First-principles data

Within r²SCAN+U, I6MnPt [R-3] is found to have a V/N of 34.3 Å3/atom.

iridium oxide [Pbcn] was studied in DFT (r2SCAN), where its density ρ equals 11.82 g/cm^3, its E_coh equals 5.13 eV/atom and its density of states at the Fermi energy equals 0.668 per eV per atom. Experiment gives IrO2 (P42/mnm) a density of 11.7 g/cm³. Experiment gives IrO2 (tetragonal, P42/mnm) a cohesive energy of 4.6736 eV per atom (0 K).

BPt2Re2 [P63/mmc] was studied in DFT (r2SCAN), where its net spin moment equals 0.00 μ_B/atom.

Ag2CaP2Sr [P-3m1] was studied in r²SCAN+rVV10, averaged at 300 K, where its average hole effective mass equals 0.181 m0.